Crystal; Symmetry; System; Functional; Result
rhombohedral IrNi2AgO6; R3; point defect Se_O (4-fold site), 1 out of 24; DFT-PBEsol; "a-axis lattice constant 5.135 Å; cell parameter along the c axis 15.30 Å; atomic volume change ΔΩ/Ω_0 8.169 %"
rhombohedral Mg4Rh3Ni; R-3m; point defect Zn_Mg (next to 3 Ni and 5 Rh), 1 out of 16; DFT-r2SCAN; "a-axis lattice constant 4.330 Å; cell parameter along the c axis 21.23 Å; ⟨d⟩ from the doped site to its 8 NNs 2.585 Å; atomic volume change ΔΩ/Ω_0 -0.813 %"